Crystal; System; Method; Remark; Result
Rh-segregated Mo(001)/TiN(001) coincidence interface; one solute atom per 0.79 nm², matched at 8:9 surface cells, rotated by 45°, TiN strained by -0.7% and -0.7%; GGA-PBEsol; "not checked against measurements; an idealized interface, with no sites tried inside the TiN"; impurity segregation energy from substitutional solution in bulk molybdenum, energetically most favourable site (negative if bound) -2.39 eV
bcc Mo Σ19 (116)[1-10] symmetric tilt grain boundary containing V; substituting for Mo 3.3 Å from the boundary plane, one solute atom per 0.61 nm²; r2SCAN meta-GGA; this method missed its lab check; ΔE_seg (bulk Mo substitutional reference, negative = exothermic segregation) 0.02 eV